Simulation summary

| Crystal | Space group | System | Functional | Result |
|---|---|---|---|---|
| In2Al2PAs3 | Cmm2 | - | GGA-PBEsol | cell volume per atom 24.7 Å³/atom |
| AgCu4Bi | F-43m | Mg substituting for Ag, 1 in 4 | r²SCAN | energy of substitution -0.78 eV |